{"compound": "Br6Cs2IrLi", "space_group": "P-3m1, #164", "system": "(11-20) surface plane, 14.9 Å thick layer", "method": "rSCAN", "IP [eV]": 5.48}
{"compound": "Rh2O3(II)-type Ga2O3", "system": "(010) surface plane, 7.5 Å thick layer", "experiment": "Ga2O3 (C2/m): electron affinity 4 eV (approximate)", "method": "HSE06", "CBM depth below vacuum [eV]": 4.96}
{"compound": "AlCo2Fe", "space_group": "Fm-3m, #225", "system": "Ru_Co, dopant: Ru, 25%", "method": "r2SCAN+SOC", "average DOS within approximately ±0.4 eV of the Fermi level [states/eV per atom]": 0.449, "net spin magnetization integrated over the cell [μB]": 9.401, "largest local magnetic moment (spin contribution) [μB]": 2.971, "maximum absolute m_orb over all atomic sites [μB]": 0.046}
{"compound": "AlIn5P4Sb2", "space_group": "P1, #1", "system": "As_P (site 2 of 4), sublattice concentration 1/8", "method": "HSE06", "substitution energy E_sub [eV]": -0.06}
{"compound": "Zr2S", "space_group": "P63/mmc", "system": "neutral Zr vacancy, 24-atom cell", "method": "HSE06", "average DOS within approximately ±0.4 eV of the Fermi level [states/eV per atom]": 0.387}
{"compound": "Ag2Se2SnTe", "space_group": "Cmc21, #36", "system": "(010) surface plane, 11.3 Å thick layer", "method": "HSE06", "IP [eV]": 5.76}
{"compound": "Ca2YZn3", "system": "(110) film, about 8 Å thick, with Ba for the outermost Ca", "method": "PBEsol", "E_vac − EF [eV]": 2.72}
{"compound": "1T-HfTe2", "system": "neutral V_Hf, 27-atom supercell, Hf-rich conditions", "method": "optB88-vdW", "remark": "doubtful: it includes the strain energy of another functional's geometry", "E_f [eV]": 4.01}
{"compound": "BaGaHSn", "space_group": "P3m1, #156", "system": "Sb_Sn, sublattice concentration 1/9", "method": "r2SCAN+rVV10", "remark": "doubtful", "substitution energy E_sub [eV]": -0.11}
{"compound": "ordered Cd0.5Zn0.5O", "space_group": "Cm, #8", "system": "neutral V_Zn (site 3 of 4), supercell of 32 atoms", "method": "r2SCAN+D3(BJ)-ATM", "remark": "doubtful: the moment doesn't fit the electron count, so bands are partly filled on this k-mesh", "net spin magnetization integrated over the cell [μB]": 1.866, "largest local magnetic moment (spin contribution) [μB]": 0.407}
{"compound": "CaPb4S5", "space_group": "Immm", "system": "neutral Pb vacancy (site 1 of 2), 30-atom cell, from the pure elements", "method": "r²SCAN", "E_f [eV]": 2.73}
{"compound": "Ag2I6Te", "space_group": "P-31m, #162", "method": "PET-OMat-S+D3(BJ) (machine-learned potential)", "formation energy from the elements [eV per atom]": -0.44}
{"compound": "CdAl2SnO6", "space_group": "R3", "system": "Tl substituting for Cd, 1 in 7", "method": "r²SCAN", "a [Å]": 5.154, "lattice constant c [Å]": 13.47, "mean distance between the dopant and its 3 nearest neighbours [Å]": 2.258, "per-atom volume change ΔV/V0 [%]": 0.672}
{"compound": "SiBiTe3", "space_group": "P-31m", "method": "LDA", "formation energy from the elements [eV per atom]": -0.15}
{"compound": "AgAl2LiSe4", "space_group": "I-4, #82", "method": "HSE06", "average volume per atom [Å3/atom]": 23.9}
{"compound": "AgBiYb", "space_group": "P63mc, #186", "system": "Pb_Bi, sublattice concentration 1/12", "method": "r²SCAN", "remark": "doubtful: the average over energy may be far from the value at the Fermi level itself, and can even change the other way", "average DOS within approximately ±0.4 eV of the Fermi level [states/eV per atom]": 4.556}